Computed values

Compound & Symmetry & Functional & Result \\
\hline
C$_{16}$H$_{19}$BrN$_{2}$O & P$\bar{1}$ & r²SCAN+SOC & valence spin splitting 0.00 meV; valence spin splitting coefficient α 0.00 eV Å; conduction spin splitting 0.00 meV; conduction spin splitting coefficient α 0.00 eV Å \\
K$_{2}$Hg$_{3}$Te$_{2}$ & C2/m & r²SCAN+SOC & valence spin splitting 0.00 meV; valence spin splitting coefficient α 0.00 eV Å; conduction spin splitting 0.00 meV; conduction spin splitting coefficient α 0.00 eV Å \\
C$_{2}$H$_{10}$AlB$_{5}$N$_{2}$O$_{10}$ & Pc & r²SCAN+SOC & valence spin splitting 0.00 meV; conduction spin splitting 0.00 meV \\
C$_{3}$H$_{6}$AuIN$_{2}$S & P2$_{1}$/c & r²SCAN+SOC & valence spin splitting 0.00 meV; valence spin splitting coefficient α 0.00 eV Å; conduction spin splitting 0.00 meV; conduction spin splitting coefficient α 0.00 eV Å \\
C$_{6}$H$_{16}$F$_{2}$N$_{4}$O$_{2}$ & P1 & r²SCAN+SOC & valence spin splitting 1 meV; conduction spin splitting 0.00 meV \\
Nb(S$_{2}$)(P$_{2}$S$_{6}$) & Cmce & r²SCAN+SOC & valence spin splitting 0.00 meV; valence spin splitting coefficient α 0.00 eV Å; conduction spin splitting 0.00 meV; conduction spin splitting coefficient α 0.00 eV Å \\
Cs$_{2}$Sn(PO$_{4}$)$_{2}$ & P$\bar{3}$ & r²SCAN+SOC & valence spin splitting 0.00 meV; valence spin splitting coefficient α 0.00 eV Å; conduction spin splitting 0.00 meV; conduction spin splitting coefficient α 0.00 eV Å \\
Rb2Na2BaBi2 & R-3m & r²SCAN+SOC & valence spin splitting 0.00 meV; valence spin splitting coefficient α 0.00 eV Å; conduction spin splitting 0.00 meV; conduction spin splitting coefficient α 0.00 eV Å \\
InGa$_{2}$N$_{3}$ & Cc & r²SCAN+SOC & valence spin splitting 0.00 meV; valence spin splitting coefficient α 0.08 eV Å; conduction spin splitting 0.00 meV \\
ZnAs2F8 & C2/c & r²SCAN+SOC & valence spin splitting 0.00 meV; valence spin splitting coefficient α 0.00 eV Å; conduction spin splitting 0.00 meV; conduction spin splitting coefficient α 0.00 eV Å \\
C12H12AgN3O5 & P-1 & r²SCAN+SOC & valence spin splitting 0.00 meV; valence spin splitting coefficient α 0.00 eV Å; conduction spin splitting 0.00 meV; conduction spin splitting coefficient α 0.00 eV Å \\
FrCuThS$_{3}$ & Cmcm & r²SCAN+SOC & valence spin splitting 0.00 meV; valence spin splitting coefficient α 0.00 eV Å; conduction spin splitting 0.00 meV; conduction spin splitting coefficient α 0.00 eV Å \\
cubic CsSnI3 & Pm-3m & r²SCAN+SOC & valence spin splitting 0.00 meV; valence spin splitting coefficient α 0.00 eV Å; conduction spin splitting 0.00 meV; conduction spin splitting coefficient α 0.00 eV Å \\
In$_{2}$Nb$_{3}$F$_{9}$ & C2/m & r²SCAN+SOC & valence spin splitting 0.00 meV; valence spin splitting coefficient α 0.00 eV Å; conduction spin splitting 0.00 meV; conduction spin splitting coefficient α 0.00 eV Å \\
RbNaPb$_{2}$As$_{2}$ & P3m1 & r²SCAN+SOC & valence spin splitting 130 meV; conduction spin splitting 240 meV; conduction spin splitting coefficient α 2.0 eV Å \\
thallium hexachlorohafnate (Tl$_{2}$HfCl$_{6}$) & Fm$\bar{3}$m & r²SCAN+SOC & valence spin splitting 0.00 meV; valence spin splitting coefficient α 0.00 eV Å; conduction split off energy 0.16 eV; conduction spin splitting 0.00 meV; conduction spin splitting coefficient α 0.00 eV Å \\
C$_{10}$H$_{22}$Cl$_{4}$N$_{2}$Pd & P2$_{1}$/c & r²SCAN+SOC & valence spin splitting 0.00 meV; valence spin splitting coefficient α 0.00 eV Å; conduction spin splitting 0.00 meV; conduction spin splitting coefficient α 0.00 eV Å \\
Li3PaSn2Te6 & C2/m & r²SCAN+SOC & valence spin splitting 0.00 meV; valence spin splitting coefficient α 0.00 eV Å; conduction spin splitting 0.00 meV; conduction spin splitting coefficient α 0.00 eV Å \\
LiSr$_{2}$Be(B$_{2}$O$_{5}$)(BO$_{3}$) & P2$_{1}$/c & r²SCAN+SOC & valence spin splitting 0.00 meV; valence spin splitting coefficient α 0.00 eV Å; conduction spin splitting 0.00 meV; conduction spin splitting coefficient α 0.00 eV Å \\
Cs$_{2}$Th(SH)$_{2}$S$_{2}$ & P$\bar{1}$ & r²SCAN+SOC & valence spin splitting 0.00 meV; valence spin splitting coefficient α 0.00 eV Å; conduction spin splitting 0.00 meV; conduction spin splitting coefficient α 0.00 eV Å \\
HgCdTe$_{2}$ & Pmn2$_{1}$ & r²SCAN+SOC & valence spin splitting 0.00 meV; valence spin splitting coefficient α 0.33 eV Å; conduction spin splitting 13 meV; conduction spin splitting coefficient α 1.6 eV Å \\
C$_{9}$H$_{11}$BO$_{4}$ & P$\bar{1}$ & r²SCAN+SOC & valence spin splitting 0.00 meV; valence spin splitting coefficient α 0.00 eV Å; conduction spin splitting 0.00 meV; conduction spin splitting coefficient α 0.00 eV Å \\
Rb$_{2}$Cd$_{2}$Po$_{2}$S & C2/m & r²SCAN+SOC & valence spin splitting 0.00 meV; valence spin splitting coefficient α 0.00 eV Å; conduction spin splitting 0.00 meV; conduction spin splitting coefficient α 0.00 eV Å \\
C28H28O2P2 & P-1 & r²SCAN+SOC & valence spin splitting 0.00 meV; valence spin splitting coefficient α 0.00 eV Å; conduction spin splitting 0.00 meV; conduction spin splitting coefficient α 0.00 eV Å \\